Calculated properties

4H-silicon carbide [P6$_3$mc], interstitial Pt, spin-polarized, total moment 1 μB at charge state -1 and 0 μB at charge state -2 / HISS (remark: such values missed their lab check) / E$_{rel}$ (q = -1, from the q = -2 geometry) 0.62 eV / HR factor, q = -1, starting at the q = -2 geometry 12 / effective phonon energy ħΩ in charge state -1, along the -1/-2 configuration coordinate 46 meV / E$_{rel}$ (q = -2, from the q = -1 geometry) 0.56 eV / HR factor, q = -2, starting at the q = -1 geometry 10 / effective phonon energy ħΩ in charge state -2, along the -1/-2 configuration coordinate 48 meV
hexagonal gallium nitride, interstitial Ru, spin-polarized, total moment 0 μB at charge state +2 and 1 μB at charge state +1 / DD-r2SCAN (remark: one charge is never the lowest (negative U); such values missed their lab check) / E$_{rel}$ (q = +2, from the q = +1 geometry) 0.97 eV / HR factor, q = +2, starting at the q = +1 geometry 26 / effective phonon energy ħΩ in charge state +2, along the +2/+1 configuration coordinate 33 meV / E$_{rel}$ (q = +1, from the q = +2 geometry) 0.88 eV / HR factor, q = +1, starting at the q = +2 geometry 25 / effective phonon energy ħΩ in charge state +1, along the +2/+1 configuration coordinate 31 meV
diamond cubic silicon, interstitial Sc, spin-polarized, total moment 1 μB at charge state +2 and 2 μB at charge state +1 / r2SCAN (remark: the spin is unsure; such values missed their lab check) / E$_{rel}$ (q = +2, from the q = +1 geometry) 0.05 eV / HR factor, q = +2, starting at the q = +1 geometry 2.0 / effective phonon energy ħΩ in charge state +2, along the +2/+1 configuration coordinate 26 meV / E$_{rel}$ (q = +1, from the q = +2 geometry) 0.05 eV / HR factor, q = +1, starting at the q = +2 geometry 1.9 / effective phonon energy ħΩ in charge state +1, along the +2/+1 configuration coordinate 26 meV
InGaZnO$_4$ (IGZO) [P2/m], N atom occupying an O lattice site, ordered cation arrangement, O site bonded to 3 In and 1 Zn at 2.12 Å on average, net magnetization 0 μB (q = +5), 1 μB (q = +4) / HISS (remark: it has rearranged away from the named sites; an unsure charge correction; such values missed their lab check) / E$_{rel}$ (q = +5, from the q = +4 geometry) 1.63 eV / HR factor, q = +5, starting at the q = +4 geometry 50 / effective phonon energy ħΩ in charge state +5, along the +5/+4 configuration coordinate 29 meV / E$_{rel}$ (q = +4, from the q = +5 geometry) 1.75 eV / HR factor, q = +4, starting at the q = +5 geometry 52 / effective phonon energy ħΩ in charge state +4, along the +5/+4 configuration coordinate 31 meV
β-gallium(III) oxide, Tc atom occupying a Ga lattice site, Ga site with O coordination number 6 and average bond distance 2.00 Å, supercell moment 1 μB for charge +3, 2 μB for charge +2, metastable atomic arrangement for charge +3 / r2SCAN (remark: one charge would lose its carrier to a band; from an extrapolated curve; such values missed their lab check) / E$_{rel}$ (q = +3, from the q = +2 geometry) 0.67 eV / HR factor, q = +3, starting at the q = +2 geometry 16
zinc-blende SiGe [F-43m], Se on Si's site, an ordered alloy, net spin 0 μB at charge +2 and 1 μB at charge +1 / HISS (remark: such values missed their lab check) / E$_{rel}$ (q = +2, from the q = +1 geometry) 0.03 eV / HR factor, q = +2, starting at the q = +1 geometry 1.2 / effective phonon energy ħΩ in charge state +2, along the +2/+1 configuration coordinate 28 meV / E$_{rel}$ (q = +1, from the q = +2 geometry) 0.03 eV / HR factor, q = +1, starting at the q = +2 geometry 1.2 / effective phonon energy ħΩ in charge state +1, along the +2/+1 configuration coordinate 28 meV
monoclinic hafnia [P2$_1$/c], Ag atom occupying a Hf lattice site, spin-polarized, total moment 0 μB at charge state +1 and 1 μB at charge state 0 / HISS (remark: one charge is never the lowest (negative U); from an extrapolated curve; such values missed their lab check) / E$_{rel}$ (q = +1, from the q = 0 geometry) 4.20 eV
quartz (silica) [P3$_2$21], pair made of a S atom occupying an O lattice site and a missing O atom, spin-polarized, total moment 0 μB at charge state 0 and 1 μB at charge state -1 / HSE06 (remark: the same atoms are lower as another defect; such values missed their lab check) / E$_{rel}$ (q = 0, from the q = -1 geometry) 1.75 eV / HR factor, q = 0, starting at the q = -1 geometry 58 / effective phonon energy ħΩ in charge state 0, along the 0/-1 configuration coordinate 26 meV / effective phonon energy ħΩ in charge state -1, along the 0/-1 configuration coordinate 27 meV / spectral width of the emission at T = 0 K (h⁺ capture, initial q = -1) 0.64 eV
wurtzite zinc oxide [P6$_3$mc], Pd atom occupying a Zn lattice site, spin-polarized, total moment 2 μB at charge state 0 and 1 μB at charge state -1 / r2SCAN (remark: one charge would lose its carrier to a band; such values missed their lab check) / E$_{rel}$ (q = 0, from the q = -1 geometry) 0.94 eV / HR factor, q = 0, starting at the q = -1 geometry 39 / effective phonon energy ħΩ in charge state 0, along the 0/-1 configuration coordinate 21 meV / effective phonon energy ħΩ in charge state -1, along the 0/-1 configuration coordinate 16 meV / spectral width of the emission at T = 0 K (h⁺ capture, initial q = -1) 0.36 eV
β-silicon nitride, missing N atom, N site with Si coordination number 3 and average bond distance 1.74 Å, supercell moment 1 μB for charge 0, 0 μB for charge -1, metastable atomic arrangement for charge 0 / HISS (remark: such values missed their lab check) / E$_{rel}$ (q = 0, from the q = -1 geometry) 1.09 eV / HR factor, q = 0, starting at the q = -1 geometry 20 / effective phonon energy ħΩ in charge state 0, along the 0/-1 configuration coordinate 49 meV / E$_{rel}$ (q = -1, from the q = 0 geometry) 1.10 eV / HR factor, q = -1, starting at the q = 0 geometry 18 / effective phonon energy ħΩ in charge state -1, along the 0/-1 configuration coordinate 55 meV
alpha-aluminum oxide, interstitial Ir, M$_{tot}$ = 0 μ_B at q = +3, M$_{tot}$ = 1 μ_B at q = +2, metastable state at q = +2 / r2SCAN (remark: the same atoms are lower as another defect; such values missed their lab check) / E$_{rel}$ (q = +3, from the q = +2 geometry) 1.84 eV / HR factor, q = +3, starting at the q = +2 geometry 28 / effective phonon energy ħΩ in charge state +3, along the +3/+2 configuration coordinate 59 meV / E$_{rel}$ (q = +2, from the q = +3 geometry) 1.80 eV / HR factor, q = +2, starting at the q = +3 geometry 31 / effective phonon energy ħΩ in charge state +2, along the +3/+2 configuration coordinate 52 meV
monoclinic ZrO2 [P21/c], vacancy of O, on the O site with 4 Zr neighbours at a mean 2.21 Å, net spin 1 μB at charge +1 and 0 μB at charge 0, in a metastable form at charge +1 / HSE06 (remark: such values missed their lab check) / E$_{rel}$ (q = +1, from the q = 0 geometry) 0.90 eV / HR factor, q = +1, starting at the q = 0 geometry 21 / effective phonon energy ħΩ in charge state +1, along the +1/0 configuration coordinate 35 meV / E$_{rel}$ (q = 0, from the q = +1 geometry) 0.89 eV / HR factor, q = 0, starting at the q = +1 geometry 20 / effective phonon energy ħΩ in charge state 0, along the +1/0 configuration coordinate 36 meV